{"formula": "C15 YbCo2", "xc": "DFT-r2SCAN", "mean Bader basin volume (Yb) [Å³]": 14.5, "mean Bader basin volume (Co) [Å³]": 15.2}
{"formula": "C15H14INO", "sg": "P2_1, #4", "xc": "r2SCAN+rVV10", "mean Bader basin volume (C) [Å³]": 10.0, "mean Bader basin volume (H) [Å³]": 6.5, "mean Bader basin volume (O) [Å³]": 14.7, "mean Bader basin volume (N) [Å³]": 10.9, "mean Bader basin volume (I) [Å³]": 44.6}
{"formula": "CaNi2In intermetallic", "sg": "Pmma, #51", "xc": "DFT-r2SCAN", "mean Bader basin volume (Ca) [Å³]": 13.7, "mean Bader basin volume (Ni) [Å³]": 14.9, "mean Bader basin volume (In) [Å³]": 28.2}
{"formula": "Zr2Ni3 intermetallic", "sg": "Cmce, #64", "xc": "DFT-r2SCAN", "mean Bader basin volume (Zr) [Å³]": 14.7, "mean Bader basin volume (Ni) [Å³]": 15.5}
{"formula": "tantalum zinc nitride Ta3Zn3N", "sg": "Fd-3m, #227", "xc": "DFT-r2SCAN", "mean Bader basin volume (Ta) [Å³]": 15.2, "mean Bader basin volume (Zn) [Å³]": 13.8, "mean Bader basin volume (N) [Å³]": 9.7}
{"formula": "calcium cobalt tin germanide CaCo4Sn2Ge4", "sg": "I-42m, #121", "xc": "DFT-r2SCAN", "mean Bader basin volume (Ca) [Å³]": 13.0, "mean Bader basin volume (Co) [Å³]": 13.1, "mean Bader basin volume (Sn) [Å³]": 20.6, "mean Bader basin volume (Ge) [Å³]": 18.1}
{"formula": "Mg3Rh2Ga2 intermetallic", "sg": "R-3m, #166", "xc": "DFT-r2SCAN", "mean Bader basin volume (Mg) [Å³]": 6.2, "mean Bader basin volume (Rh) [Å³]": 29.1, "mean Bader basin volume (Ga) [Å³]": 18.8}
{"formula": "Y2NbIr4Ge3", "sg": "P-4m2", "xc": "DFT-r2SCAN", "mean Bader basin volume (Y) [Å³]": 15.0, "mean Bader basin volume (Nb) [Å³]": 14.5, "mean Bader basin volume (Ir) [Å³]": 22.9, "mean Bader basin volume (Ge) [Å³]": 15.1}
{"formula": "Hf2NiPt9 intermetallic", "sg": "P4/mmm, #123", "xc": "DFT-r2SCAN", "mean Bader basin volume (Hf) [Å³]": 11.2, "mean Bader basin volume (Ni) [Å³]": 10.4, "mean Bader basin volume (Pt) [Å³]": 17.1}
{"formula": "La2PdPtSi4", "sg": "Amm2", "xc": "DFT-r2SCAN", "mean Bader basin volume (La) [Å³]": 21.3, "mean Bader basin volume (Pd) [Å³]": 20.5, "mean Bader basin volume (Pt) [Å³]": 24.2, "mean Bader basin volume (Si) [Å³]": 17.6}
{"formula": "niobium tungsten silicide NbWSi", "sg": "Pnma, #62", "xc": "DFT-r2SCAN", "mean Bader basin volume (Nb) [Å³]": 14.3, "mean Bader basin volume (W) [Å³]": 16.9, "mean Bader basin volume (Si) [Å³]": 15.3}
{"formula": "yttrium platinum silicide Y2Pt2Si", "sg": "C2/c, #15", "xc": "DFT-r2SCAN", "mean Bader basin volume (Y) [Å³]": 15.2, "mean Bader basin volume (Pt) [Å³]": 25.2, "mean Bader basin volume (Si) [Å³]": 19.1}
{"formula": "TlSi3As3", "sg": "Pbam, #55", "xc": "r2SCAN+rVV10", "mean Bader basin volume (Tl) [Å³]": 30.9, "mean Bader basin volume (Si) [Å³]": 15.6, "mean Bader basin volume (As) [Å³]": 31.3}
{"formula": "barium cerium chromium sulfide Ba3CeCrS6", "sg": "R-3c, #167", "xc": "r2SCAN+rVV10", "mean Bader basin volume (Ba) [Å³]": 26.1, "mean Bader basin volume (Ce) [Å³]": 21.1, "mean Bader basin volume (Cr) [Å³]": 10.1, "mean Bader basin volume (S) [Å³]": 29.4}
{"formula": "potassium palladium telluride KPd2Te3", "sg": "R-3m, #166", "xc": "r2SCAN+rVV10", "mean Bader basin volume (K) [Å³]": 22.4, "mean Bader basin volume (Pd) [Å³]": 21.3, "mean Bader basin volume (Te) [Å³]": 36.7}
{"formula": "manganese iron nitride MnFeN2", "sg": "R3m, #160", "xc": "DFT-r2SCAN", "mean Bader basin volume (Mn) [Å³]": 9.3, "mean Bader basin volume (Fe) [Å³]": 9.4, "mean Bader basin volume (N) [Å³]": 12.2}
{"formula": "Tl3Cr2USe6", "sg": "C2/m", "xc": "r2SCAN+rVV10", "mean Bader basin volume (Tl) [Å³]": 29.2, "mean Bader basin volume (Cr) [Å³]": 11.5, "mean Bader basin volume (U) [Å³]": 20.7, "mean Bader basin volume (Se) [Å³]": 28.6}
{"formula": "indium aluminum antimonide In7AlSb8", "sg": "F-43m, #216", "xc": "r2SCAN+rVV10", "mean Bader basin volume (In) [Å³]": 27.3, "mean Bader basin volume (Al) [Å³]": 11.4, "mean Bader basin volume (Sb) [Å³]": 42.5}
{"formula": "Ca6AuZn", "sg": "I4/mmm", "xc": "DFT-r2SCAN", "mean Bader basin volume (Ca) [Å³]": 28.5, "mean Bader basin volume (Au) [Å³]": 46.9, "mean Bader basin volume (Zn) [Å³]": 44.8}
{"formula": "Sc3Sn4", "sg": "Cmcm", "xc": "DFT-r2SCAN", "mean Bader basin volume (Sc) [Å³]": 13.3, "mean Bader basin volume (Sn) [Å³]": 32.4}
{"formula": "Mg3Au2 intermetallic", "sg": "I4/mmm, #139", "xc": "DFT-r2SCAN", "mean Bader basin volume (Mg) [Å³]": 6.5, "mean Bader basin volume (Au) [Å³]": 35.7}
{"formula": "Li3TlCl6", "sg": "R3", "xc": "DFT-r2SCAN", "mean Bader basin volume (Li) [Å³]": 3.8, "mean Bader basin volume (Tl) [Å³]": 17.8, "mean Bader basin volume (Cl) [Å³]": 30.5}
{"formula": "Rh2TiIn intermetallic", "sg": "I4/mmm, #139", "xc": "DFT-r2SCAN", "mean Bader basin volume (Rh) [Å³]": 18.6, "mean Bader basin volume (Ti) [Å³]": 9.7, "mean Bader basin volume (In) [Å³]": 15.0}
{"formula": "iron hafnium fluoride FeHfF6", "sg": "Immm, #71", "xc": "r2SCAN+U", "mean Bader basin volume (Fe) [Å³]": 9.6, "mean Bader basin volume (Hf) [Å³]": 9.8, "mean Bader basin volume (F) [Å³]": 16.5}
{"formula": "Ti4GeSe8", "sg": "R-3m, #166", "xc": "DFT-r2SCAN", "mean Bader basin volume (Ti) [Å³]": 10.0, "mean Bader basin volume (Ge) [Å³]": 16.5, "mean Bader basin volume (Se) [Å³]": 30.0}
{"formula": "WRuPt4 intermetallic", "sg": "C2/m, #12", "xc": "DFT-r2SCAN", "mean Bader basin volume (W) [Å³]": 12.7, "mean Bader basin volume (Ru) [Å³]": 13.5, "mean Bader basin volume (Pt) [Å³]": 15.8}
{"formula": "SrMg4Pd2 intermetallic", "sg": "P4_2/mnm, #136", "xc": "DFT-r2SCAN", "mean Bader basin volume (Sr) [Å³]": 20.5, "mean Bader basin volume (Mg) [Å³]": 9.1, "mean Bader basin volume (Pd) [Å³]": 48.1}
{"formula": "MnPt6In intermetallic", "sg": "P4/mmm, #123", "xc": "DFT-r2SCAN", "mean Bader basin volume (Mn) [Å³]": 9.6, "mean Bader basin volume (Pt) [Å³]": 17.0, "mean Bader basin volume (In) [Å³]": 12.7}
{"formula": "Nb5Mo4Ir", "sg": "P4/mmm", "xc": "DFT-r2SCAN", "mean Bader basin volume (Nb) [Å³]": 14.5, "mean Bader basin volume (Mo) [Å³]": 18.1, "mean Bader basin volume (Ir) [Å³]": 20.9}
{"formula": "rubidium silver uranium selenide Rb2AgU3Se8", "sg": "Cm, #8", "xc": "r2SCAN+rVV10", "mean Bader basin volume (Rb) [Å³]": 29.3, "mean Bader basin volume (Ag) [Å³]": 21.0, "mean Bader basin volume (U) [Å³]": 20.4, "mean Bader basin volume (Se) [Å³]": 37.3}
{"formula": "ScNiBN", "sg": "P4/nmm, #129", "xc": "DFT-r2SCAN", "mean Bader basin volume (Sc) [Å³]": 9.2, "mean Bader basin volume (Ni) [Å³]": 11.1, "mean Bader basin volume (B) [Å³]": 6.3, "mean Bader basin volume (N) [Å³]": 13.5}
{"formula": "Sc2ON", "sg": "C2/c, #15", "xc": "DFT-r2SCAN", "mean Bader basin volume (Sc) [Å³]": 9.1, "mean Bader basin volume (O) [Å³]": 12.6, "mean Bader basin volume (N) [Å³]": 13.9}